tetragonal VAg2CuTe4 [P-42m] was studied in AM05, where its energy of formation equals -0.05 eV per atom.

Within r2SCAN+D3(BJ), Sr2V2O7 [C2/m] is found to have an energy of formation of -3.01 eV per atom.

hexagonal hafnium(III) nitride [P-62m] was studied in PBEsol, where its energy of formation equals -1.59 eV per atom. Measurements on HfN (Fm-3m) find a formation enthalpy of -374 kJ/mol (298 K).

Bi2InSbSe6 [Pm] was studied in r2SCAN+D3(BJ)-ATM, where its energy of formation equals -0.42 eV per atom.

LaCuNiGe2 [I-4m2] was studied in HSE06 (remark: doubtful: it includes the strain energy of another functional's geometry), where its energy of formation equals -0.67 eV per atom.

trigonal In2Pd2Sc [P-3m1] was studied in r²SCAN, where its energy of formation equals -0.75 eV per atom.

LuAg2In [Fm-3m] was studied in SCAN, where its energy of formation equals -0.38 eV per atom.

Within vdW-DF-C09, Zr2Ti2PbP [I4mm] (remark: doubtful: it includes the strain energy of another functional's geometry) is found to have an energy of formation of -0.68 eV per atom.

Within PBEsol+D3, cubic Ba3GeO [Pm-3m] is found to have an energy of formation of -1.36 eV per atom.

Within r²SCAN, orthorhombic NiRuMo2 [Pmm2] is found to have an energy of formation of 0.06 eV per atom.

Within MACE-MPA-0 (machine-learned potential), tetragonal Au3Co [P4/mmm] (remark: not the ground state) is found to have an energy of formation of 0.15 eV per atom.

Within MS1, triclinic LuRb3Br4Cl2 [P-1] is found to have an energy of formation of -2.08 eV per atom.

trigonal Ni2SrAs2 [P-3m1] was studied in AM05, where its energy of formation equals -0.57 eV per atom.

Within HSE06, TiTaMo4 [Cmmm] is found to have an energy of formation of -0.17 eV per atom.

trigonal Ga5InN6 [P31m] was studied in r²SCAN, where its energy of formation equals -0.54 eV per atom.

cubic PbFeRuZr [F-43m] was studied in HSE06, where its energy of formation equals 0.00 eV per atom.

InGa2AlP3Sb [Cm] was studied in r2SCAN+D3(BJ) (remark: doubtful: it includes the strain energy of another functional's geometry), where its energy of formation equals -0.37 eV per atom.

orthorhombic calcium trisulfide [Aea2] was studied in LDA, where its energy of formation equals -1.19 eV per atom.

Bi3SbTe6 [Cm] was studied in rVV10, where its energy of formation equals -0.18 eV per atom.

Within PET-OMAD-S (machine-learned potential), AgIn2AsSe2 [I-4m2] is found to have an energy of formation of -0.30 eV per atom.

Within HSE06, tetragonal Ru3Ta2Zr [P4/mmm] (remark: doubtful: it includes the strain energy of another functional's geometry) is found to have an energy of formation of -0.61 eV per atom.

orthorhombic HfTe [Pnma] was studied in LDA (remark: doubtful: it includes the strain energy of another functional's geometry), where its energy of formation equals -0.75 eV per atom.

rhombohedral AgLiF2 [R-3m] was studied in r²SCAN, where its energy of formation equals -2.17 eV per atom.

tetragonal NiAuIrTa [I-4m2] was studied in BEEF-vdW, where its energy of formation equals -0.25 eV per atom.

cubic Mo7Nb [Im-3m] was studied in MACE-MPA-0 (machine-learned potential), where its energy of formation equals -0.05 eV per atom.

tetragonal In2Rh [P4/mmm] was studied in r²SCAN, where its energy of formation equals -0.41 eV per atom.

trigonal NbTaZr [P3m1] was studied in PBEsol, where its energy of formation equals 0.08 eV per atom.

orthorhombic CuIrWV [Pmmm] was studied in MS0, where its energy of formation equals -0.15 eV per atom.

tetragonal Ru2HfZr [P4/mmm] was studied in PET-OMat-S (machine-learned potential), where its energy of formation equals -0.72 eV per atom.

Within HSE06, tetragonal Ga2Te2Se [I4_1md] is found to have an energy of formation of -0.48 eV per atom.

Within r²SCAN, SrN [C2/m] is found to have an energy of formation of -0.65 eV per atom.

Fe6BGe2 [P-62m] was studied in LDA (remark: doubtful: it includes the strain energy of another functional's geometry), where its energy of formation equals -0.21 eV per atom.